First-principles data

Q: What does DFT-PBE give for InIrSe (Pmn2_1, #31)?
A: The static permittivity is 36.2.

Q: What does r2SCAN+rVV10 give for B2Br3N2Nd (Pma2, #28)?
A: The energy of formation is -1.75 eV/atom.

Task: estimate the r2SCAN+rVV10 result for Li2O11Si5 (C2, #5).
Answer: net moment 0.00 μB/atom

Q: What does DFT-HSE06 give for Cs2S2 (dicesium disulfide) (Immm, #71)?
A: The calculated band gap is 2.70 eV.

Task: estimate the HSE06+D3 result for AlCl6NS2 (Imm2, #44).
Answer: volume 30.2 Å³/atom

Q: What does DFT-r2SCAN give for Nb2ReRu (Fm-3m, #225)?
A: The energy of formation is -0.29 eV/atom.

Q: What does r2SCAN+rVV10 give for Cs2HgS2 (C2/m, #12)?
A: The volume is 41.6 Å³/atom.

Q: What does DFT-r2SCAN give for Fe2Ge2RuTc3 (P-4m2, #115)?
A: The root-mean-square Fermi velocity is 3.76 10⁵ m/s.

Q: What does DFT-HSE06 give for NaAs4O6Br (P-31m)?
A: The calculated least direct gap is 4.46 eV.

Q: What does DFT-r2SCAN give for Ca2N5Ti3 (R-3m, #166)?
A: The net moment is 0.00 μB/atom.

Task: estimate the r2SCAN+rVV10 result for As3Ba3NbO (Pnma, #62).
Answer: calculated Kane energy of the transition across the least direct gap 0.04 eV

Task: estimate the DFT-PBEsol result for PtRaSb (P-6m2, #187).
Answer: density 9.93 g/cm³ and states at Fermi level 0.74 per eV per atom

Task: estimate the DFT-r2SCAN result for LiZnI5 (P1).
Answer: volume 39.5 Å³/atom

Task: estimate the r2SCAN+rVV10 result for SbSnTe2Y2 (P-4m2, #115).
Answer: volume 27.8 Å³/atom

Task: estimate the r2SCAN+rVV10 result for CuI (Cmcm).
Answer: energy of formation -0.14 eV/atom
Measurements on CuI (F-43m) find a formation enthalpy of -67.8 kJ/mol (298.15 K).

Q: What does r2SCAN+rVV10 give for vacancy-ordered double perovskite cesium hafnium iodide?
A: The static permittivity is 7.3.

Task: estimate the DFT-r2SCAN result for PbPt3Tl2 (P6/mmm, #191).
Answer: net moment 0.00 μB/atom

Task: estimate the DFT-PBEsol result for Mg4Ru2Y3 (I4/mmm, #139).
Answer: net moment 0.00 μB/atom

Q: What does r2SCAN+D4 give for AuBiBr6 (C2/c, #15)?
A: The energy of formation is -0.48 eV/atom.

Task: estimate the r2SCAN with independent particles and r2SCAN's gap, where absorption reaches 1 per μm result for AsLi2Na (P6_3/mmc, #194).
Answer: photon energy at which absorption reaches 1 per μm 1.50 eV

Q: What does DFT-r2SCAN give for NaPt2Bi3 (R3m)?
A: The volume is 25.0 Å³/atom.

Task: estimate the DFT-PBEsol result for AlCY (Cmcm, #63).
Answer: phonon-limited resistivity at 300 K 20.7 μΩ cm

Task: estimate the r2SCAN+rVV10 result for HgBeCl3 (C2/m).
Answer: energy of formation -1.28 eV/atom

Q: What does an optimally tuned hybrid with spin-orbit coupling give for C3Ge2Si (Cmc2_1, #36)?
A: The calculated band gap is 3.51 eV.